Computed values

formula, symmetry, case, functional, remark, result
Rh7Ru, "Fm-3m, No. 225", -, DFT-PBEsol, -, density of states within about 0.4 eV of the Fermi energy 1.280 states/eV per atom
(010)-oriented Pt2TiZrSi2 surface, "Pmc2_1, No. 26", 14.9-Å-thick slab, rev-vdW-DF2, -, density of states within about 0.2 eV of the Fermi energy 0.583 states/eV per atom
(010)-oriented GaZnAgSe3 surface, "Cm, No. 8", 10.0-Å-thick slab, SevenNet-0 (machine-learned potential), -, γ_surf 0.22 J/m2
W3Ta2S10, "Cm, No. 8", "2D form, 1-layer", r2SCAN+D3(BJ), -, energy of cleavage 0.48 J/m2
Ni2Ti, "P6_3/mmc, No. 194", -, MEAM (force field), -, isotropic shear modulus μ (Hill approximation) 70.00 GPa; Hill-averaged Young's modulus 183.0 GPa; elastic modulus C11 264.6 GPa; elastic modulus C12 110.1 GPa; elastic modulus C13 102.0 GPa; elastic modulus C33 266.4 GPa
tetragonal AlPt3, "P4/mbm, No. 127", "Ag_Pt defect (site 2 of 3), 1 in every 24 substituted", DFT-PBEsol, -, energy of substitution 0.63 eV
MnTiSb, "Pnma, No. 62", -, DFT-PBEsol, -, density of states within about 0.4 eV of the Fermi energy 0.666 states/eV per atom; near-EF spin polarization -23.14 %; largest atomic spin magnetic moment 2.373 μB
NiV2Se4, C2/m, "(010) surface, 5.0 Å film", hybrid DFT (HSE06), -, density of states within about 0.2 eV of the Fermi energy 0.368 states/eV per atom
(010)-oriented Sc3PTe surface, "P2_1/m, No. 11", 5.8-Å-thick slab, DFT-PBEsol, -, density of states within about 0.2 eV of the Fermi energy 1.144 states/eV per atom
Al3GaIn2P6, "P3m1, No. 156", "V_Al⁰ defect (site 2 of 3), 36-atom supercell", DFT (r2SCAN), "doubtful: the moment doesn't fit the electron count, so bands are partly filled on this k-mesh", calculated max. energy gap near EF 0.858 eV; calculated HOMO-LUMO energy gap ΔEHL 0.000 eV
CdPb2I6, "P-31m, No. 162", "2D form, 1-layer", rev-vdW-DF2, -, energy of cleavage 0.17 J/m2
(10-10)-oriented WTaN surface, "P31m, No. 157", 13.5-Å-thick slab, r2SCAN+D3(BJ)-ATM, -, γ_surf 2.92 J/m2